| compound | symmetry | functional | calculated band-gap energy [eV] |
|---|---|---|---|
| Cu4AgAl | C2/m | HSE06 | 0.00 |